Simulation summary

At the HSE06 + SOC level, the Zn₀.₉₃₇₅Mg₀.₀₆₂₅S₀.₀₆₂₅Se₀.₉₃₇₅/magnesium sulfide interface (substrate: GaAs(001)) shows a conduction band lineup (MgS measured from Zn₀.₉₃₇₅Mg₀.₀₆₂₅S₀.₀₆₂₅Se₀.₉₃₇₅) of 0.576 eV, a valence band lineup (Zn₀.₉₃₇₅Mg₀.₀₆₂₅S₀.₀₆₂₅Se₀.₉₃₇₅ measured from MgS) of 1.556 eV, a theoretical band gap E_g of Zn₀.₉₃₇₅Mg₀.₀₆₂₅S₀.₀₆₂₅Se₀.₉₃₇₅ of 2.402 eV and a theoretical band gap E_g of MgS of 4.534 eV.
According to r²SCAN, a-ZrO₂ with a tungsten overlayer (remark: a learned potential made the glass) has a work function of the separated electrode of 4.289 eV and a work of separation W_sep without relaxation of 3.154 J/m^2.
At the r²SCAN+rVV10 with HSE06 band edges level, P4mm BaTiO3(100) on Fd-3m Si(100) (remark: this method missed its lab check) shows a valence band lineup (BaTiO₃ measured from Si) of -2.00 eV and a conduction band lineup (BaTiO₃ measured from Si) of 0.17 eV.
At the dielectric-dependent PBE0 level, a-Hf₀.₇Ga₀.₃O₁.₈₅ on 1L molybdenum disulfide (remark: a learned potential made the glass; this method failed its lab check) shows a theoretical band gap of the dielectric of 5.968 eV.